Simulation summary

crystal; space group; functional; result; measured
MgPd4Cu3; P4/mmm; r2SCAN meta-GGA; ΔHf -0.3 eV per atom; -
Ni₂PdAl₂; P4/mbm; r2SCAN meta-GGA; "ratio of absorption cross-section to particle volume for a small sphere suspended in water at wavelengths of 400 to 700 nm 20 μm²/μm³; ratio of absorption cross-section to particle volume for a small sphere suspended in water at wavelengths of 700 to 1350 nm 5.8 μm²/μm³"; -
Y2Au3Zn6; P-62m; r2SCAN meta-GGA; "4d orbital population per Y atom (occupied states) 2.3; mean energy of the filled yttrium 4d states measured from the Fermi level -2.58 eV; 5d orbital population per Au atom (occupied states) 9.7; mean energy of the filled gold 5d states measured from the Fermi level -5.20 eV; 3d orbital population per Zn atom (occupied states) 10; mean energy of the filled zinc 3d states measured from the Fermi level -7.55 eV"; -
La₄PtPTe₂; P2/m; r2SCAN+rVV10; "Vzz(P) 1.02 ×10²¹ V/m²; electric field gradient asymmetry η at the phosphorus nucleus 0.27"; -
Sc₄Pd₅Zn; P4/mmm; r2SCAN meta-GGA; "lightness (L*) 74; CIELAB a* -3; CIELAB b* (+ yellow, − blue) 18; colour coordinate C* (CIELAB) 19"; -
PdIrTe₆; R3̄; r2SCAN+rVV10; "nearest-neighbour bond length d(Ir–Te) 2.65 Å; nearest-neighbour bond length d(Pd–Te) 2.70 Å"; -
strontium gallate; P2₁; r2SCAN meta-GGA; "electron effective mass along a direction 11° from the reciprocal axis c* 0.40 m_0; me* perpendicular to that axis 0.37 m_0"; -
BaSrCaAu2; C2/m; r2SCAN meta-GGA; "ratio of absorption cross-section to particle volume for a small sphere suspended in water at wavelengths of 400 to 700 nm 58 μm²/μm³; ratio of absorption cross-section to particle volume for a small sphere suspended in water at wavelengths of 700 to 1350 nm 6.2 μm²/μm³"; -
Sc₆C₂ON₂; C2/m; r2SCAN meta-GGA; "reflectivity (450 nm) 29 %; reflectivity (550 nm) 34 %; reflectivity (633 nm) 35 %; reflectivity (650 nm) 35 %"; -
LiSr4Tl3; R-3m; r2SCAN meta-GGA; "saturation magnetization 0.005 T; spin polarisation at the Fermi level -49 %"; -
LaNiAlN; P4/nmm; r2SCAN meta-GGA; "interband contribution to ε2 at 0.5 eV 12; interband contribution to ε2 at 0.75 eV 17; interband contribution to ε2 at 1 eV 13; interband contribution to ε2 at 1.25 eV 8.0; interband contribution to ε2 at 1.5 eV 6.5; interband contribution to ε2 at 2 eV 6.9"; -
β-tellurium(IV) oxide; -; r2SCAN+rVV10; "hole density-of-states effective mass 1.2 m_0; effective density of states for holes at T = 300 K 3.3e+19 cm⁻³; energy separation ΔE to the next valence band 0.00 eV"; -
AgBiOSe; Pca2₁; r2SCAN meta-GGA; energy separation ΔE to the next valence band 0.21 eV; -
CeAl(BO₃)₂; R3̄; r2SCAN+U; local magnetic moment on Ce 0.96 μ_B; -
Na[B(OH)₃][B₃O₃F₂(OH)₂]; P1̄; r2SCAN meta-GGA; "nearest-neighbour bond length d(H–O) 0.98 Å; nearest-neighbour bond length d(B–O) 1.36 Å; nearest-neighbour bond length d(B–F) 1.41 Å; nearest-neighbour bond length d(Na–F) 2.25 Å"; -
strontium zinc oxysulfide; Pnma; r2SCAN shifted to the HSE06 gap; "index of refraction along a at a wavelength of 589 nm 2.04; refractive index for 589 nm light polarised parallel to the b-axis 2.19; index of refraction along c at a wavelength of 589 nm 2.06"; -
Na₂ZnGe₂S₆; Cc; r2SCAN meta-GGA; "G-modulus 14.5 GPa; modulus of elasticity in tension 36.6 GPa; Poisson's ratio (μ) 0.26; mass per unit volume 2.91 g/cm³; bulk modulus 23.3 GPa; elastic anisotropy (universal index) 1.0"; density 2.947 g/cm³ (monoclinic, calculated from X-ray cell)
Cu3Au-type Pt₃Pb; -; r2SCAN meta-GGA; "real relative permittivity (n² − k²) at 633 nm 35; ε2 at 633 nm 34"; -
Ti₄CrRh₃; P4/mmm; r2SCAN meta-GGA; local magnetic moment on Cr 1.23 μ_B; -
Tl₂CdBr₂Cl₂; Ama2; r2SCAN+rVV10 shifted to the HSE06 gap; "long-wavelength refractive index 2.04; optical permittivity ε_opt 4.15; optical constant n at 589 nm 2.11; Δn (long-wavelength limit) 0.040; birefringence Δn at 589 nm 0.047; Abbe's number 19"; -
SrPdO3; Cmcm; r2SCAN meta-GGA; bulk modulus 152 GPa; -
CaRuF5; C2/c; r2SCAN meta-GGA; "maximum integrated spin magnetization within an atomic sphere 0.63 μ_B; energy difference E_non-AM − EAM between the most stable non-altermagnetic and altermagnetic orders -0.2 meV per magnetic atom"; -
C₃H₇O₈Yb; P1̄; r2SCAN+rVV10; "Pugh's ductility index (B/G) 2.38; longitudinal sound velocity vL 3.79 km s⁻¹; shear-wave speed cs 1.97 km s⁻¹; mean sound velocity vm 2.20 km s⁻¹; θD 309 K; amorphous limit of the lattice thermal conductivity 0.96 W/m·K"; -
Ti3VAl2; Cmmm; r2SCAN meta-GGA; "G-modulus 48.3 GPa; modulus of elasticity in tension 128 GPa; Poisson's ratio (μ) 0.33; mass per unit volume 4.34 g/cm³; bulk modulus 123 GPa; elastic anisotropy (universal index) 5.3"; -